First-principles data

compound  space group  method  compression modulus [GPa]
Rh2RuZn  P4/mmm, no. 123  GGA-PBEsol  245
PbSn2Te3  P-3m1, no. 164  PET-OMAD-S (machine-learned potential)  43
Bi2CuNi  P-3m1, no. 164  HSE  84
Ba2Cl5  Ibam  PET-MAD-S 1.6 (machine-learned potential)  34
BeMgTe4Zn2  P-42m, no. 111  BEEF-vdW  42
GaRuSr  P4/nmm, no. 129  GGA-PBEsol  44
Ba3CdSrZn  Amm2, no. 38  PET-MAD-S 1.6 (machine-learned potential)  15
F2Se2Sr2Zn  P-4m2, no. 115  GGA-PBEsol  58
CaCu2Zn2  I4/mmm, no. 139  PET-MAD-S 1.6 (machine-learned potential)  72
CaRh3GaGe  P-6m2  GGA-PBEsol  148
AgWZr  P4/nmm, no. 129  PET-OMAD-S (machine-learned potential)  148
B4BiP2Sb  P-4m2, no. 115  HISS  137
Au2GeSe3  Imm2, no. 44  PET-MAD-S 1.6 (machine-learned potential)  43
Mo2N3V  Amm2, no. 38  GGA-PBEsol  371
CaO6Pb2Pt  Cmmm, no. 65  GGA-PBEsol  119
Al4Ge2LaPt  R-3m, no. 166  GGA-PBEsol  92
CuNi2Ta  I4/mmm, no. 139  MACE-MPA-0 (machine-learned potential)  201
C3Nb3Zr  R3m, no. 160  MACE-MPA-0 (machine-learned potential)  226
BeZnPb2As4  I-4  MACE-MPA-0 (machine-learned potential)  57
Al4Ca3Ga2  P-62m, no. 189  GGA-PBEsol  56
CaLaNi  I4mm  MACE-MPA-0 (machine-learned potential)  30
NbRuTa2  Fm-3m, no. 225  GGA-PBEsol  240
GaO7Si2Y  C2, no. 5  GGA-PBEsol  150
Ag2MnPbTe4  I-42m, no. 121  GGA-PBEsol  44
CsSe2Y  P-3m1, no. 164  GGA-PBEsol  38
BaIrTe  P-6m2, no. 187  GGA-PBEsol  73
Cl6SnZr  R-3, no. 148  HSEsol  16
AgAu2Zn  P4/mmm, no. 123  HSE  118
GaPSSe3  P1, no. 1  r²SCAN  23
MoNb2TaW2  Cmmm, no. 65  GGA-PBEsol  248
NiPd2Zn  Fm-3m  GGA-PBEsol  186
Br2Cl2CsGeRb  I4mm, no. 107  GGA-PBEsol  19